When a (110)-oriented InZnHf2 surface (#123) (4.3 Å film) is calculated with DFT-HSE06, the density of states within about 0.2 eV of the Fermi energy is 1.050 states/eV per atom. When a (10-10)-oriented AlZn2Au4Mg surface (#166) (6.5 Å film) is calculated with DFT-HSE06, the density of states within about 0.2 eV of the Fermi energy is 0.302 states/eV per atom. When a (100)-oriented Mn2LaSiN surface (#63) (3.8 Å film) is calculated with N12 (remark: not the ground state), the density of states within about 0.2 eV of the Fermi energy is 0.689 states/eV per atom and the largest local magnetic moment (spin contribution) is 1.973 μB. We ran TM on NiMoSrP2 (#119) and found that its density of states within about 0.2 eV of the Fermi energy is 0.454 states/eV per atom. We ran v2-sregTM on the (11-20) surface of VW2CN2 (P-6m2) (8.5 Å film) and found that its density of states within about 0.2 eV of the Fermi energy is 0.435 states/eV per atom. We ran HISS on a (001)-oriented In6Pt4Ba surface (#121) (10.0 Å film) (remark: doubtful) and found that its density of states within about 0.2 eV of the Fermi energy is 0.604 states/eV per atom. When a (010)-oriented Ga4Ir2Sr3 surface (#12) (6.7 Å film) is calculated with HSE12s, the density of states within about 0.2 eV of the Fermi energy is 0.406 states/eV per atom. We ran DFT-PBEsol on the (110) surface of CuInSn (F-43m) (8.9 Å film) (remark: doubtful) and found that its density of states within about 0.2 eV of the Fermi energy is 0.325 states/eV per atom. When a (100)-oriented Mo2WTa surface (#71) (11.1 Å film) is calculated with DFT (LDA), the density of states within about 0.2 eV of the Fermi energy is 0.855 states/eV per atom. When the (101) surface of HfMnAu4 (P4/mmm) (9.6 Å film) is calculated with BLYP, the density of states within about 0.2 eV of the Fermi energy is 0.600 states/eV per atom, the near-EF spin polarization is -19.41 % and the largest local magnetic moment (spin contribution) is 3.990 μB. When a (11-20)-oriented Sn2Pt4YCa surface (#187) (9.0 Å film) is calculated with DFT-HSE06 (remark: doubtful), the density of states within about 0.2 eV of the Fermi energy is 0.358 states/eV per atom. When Mo2Se3Te (#6) is calculated with r²SCAN+D3(BJ), the density of states within about 0.2 eV of the Fermi energy is 0.172 states/eV per atom. We ran DFT-HSE06 on V2NiS4 (#12) and found that its density of states within about 0.2 eV of the Fermi energy is 0.360 states/eV per atom. When a (111)-oriented Ni6Pd2N surface (#225) (4.2 Å film) is calculated with DFT-r2SCAN (remark: doubtful), the density of states within about 0.2 eV of the Fermi energy is 1.342 states/eV per atom. When a (100)-oriented slab of Zn5Au2Co (about 8 Å thick (on the ordered crystal's own axes)) is calculated with DFT-r2SCAN, the density of states within about 0.2 eV of the Fermi energy is 0.341 states/eV per atom. When a (10-10)-oriented slab of Sn2ZnHf6 (about 13 Å thick (on the ordered crystal's own axes), with Sb for the outermost Sn) is calculated with DFT-r2SCAN, the density of states within about 0.2 eV of the Fermi energy is 0.838 states/eV per atom. We ran HSEsol on a (10-10)-oriented slab of AgZr2Sc6 (about 15 Å thick (on the ordered crystal's own axes), with Y for the outermost Sc) and found that its density of states within about 0.2 eV of the Fermi energy is 1.033 states/eV per atom. We ran WC on the (100) surface of ScZrSi (P4/nmm) (16.0 Å film) and found that its density of states within about 0.2 eV of the Fermi energy is 0.930 states/eV per atom. We ran DFT-r2SCAN on a (11-20)-oriented SnPdAg2 surface (#187) (6.0 Å film) (remark: doubtful) and found that its density of states within about 0.2 eV of the Fermi energy is 0.451 states/eV per atom. We ran DFT-HSE06 on a (110)-oriented slab of Cu2La (about 13 Å thick, with Ag for the outermost Cu) and found that its density of states within about 0.2 eV of the Fermi energy is 0.520 states/eV per atom. We ran DFT-HSE06 on a (010)-oriented slab of AgNiSe3 (about 12 Å thick (on the ordered crystal's own axes), with S for the outermost Se) and found that its density of states within about 0.2 eV of the Fermi energy is 0.262 states/eV per atom, its near-EF spin polarization is 84.55 % and its largest local magnetic moment (spin contribution) is 1.194 μB. We ran r²SCAN+SOC on a (010)-oriented InCuY4 surface (#11) (7.0 Å film) and found that its density of states within about 0.2 eV of the Fermi energy is 1.113 states/eV per atom. We ran DFT-PBEsol on VNi2Al3 (P4/mmm) and found that its density of states within about 0.2 eV of the Fermi energy is 0.459 states/eV per atom. When the (100) surface of Cu2FeSnS4 (I-42m) (5.4 Å film) is calculated with DFT-r2SCAN (remark: not the ground state), the density of states within about 0.2 eV of the Fermi energy is 0.159 states/eV per atom, the near-EF spin polarization is 98.64 % and the largest local magnetic moment (spin contribution) is 3.300 μB. When a (10-10)-oriented Co2Mo surface (#194) (12.0 Å film) is calculated with DFT-PBEsol, the density of states within about 0.2 eV of the Fermi energy is 1.403 states/eV per atom, the near-EF spin polarization is -3.80 % and the largest local magnetic moment (spin contribution) is 1.161 μB. We ran DFT (LDA) on the (110) surface of MgY2S3 (I4/mmm) (10.7 Å film) and found that its density of states within about 0.2 eV of the Fermi energy is 0.375 states/eV per atom. We ran DFT-r2SCAN on a (100)-oriented AlAu2 surface (#62) (6.8 Å film) and found that its density of states within about 0.2 eV of the Fermi energy is 0.381 states/eV per atom. When Cu2RhTi (#139) is calculated with DFT-PBEsol, the density of states within about 0.2 eV of the Fermi energy is 0.415 states/eV per atom and the average Fermi velocity is 3.898 10⁵ m/s. When a (100)-oriented CaBa8 surface (#139) (19.1 Å film) is calculated with HSE12s, the density of states within about 0.2 eV of the Fermi energy is 1.528 states/eV per atom. When MnScGe (#129) is calculated with DFT-HSE06, the density of states within about 0.2 eV of the Fermi energy is 0.350 states/eV per atom, the near-EF spin polarization is -56.40 % and the largest local magnetic moment (spin contribution) is 3.836 μB. When a two-dimensional crystal of CoMnTe2 (#115) (3 layers) is calculated with DFT-HSE06, the density of states within about 0.2 eV of the Fermi energy is 0.197 states/eV per atom, the near-EF spin polarization is 78.77 % and the largest local magnetic moment (spin contribution) is 4.140 μB. We ran DFT-r2SCAN on a (100)-oriented slab of MoW (about 8 Å thick, with Ta for the outermost Mo) and found that its density of states within about 0.2 eV of the Fermi energy is 0.728 states/eV per atom.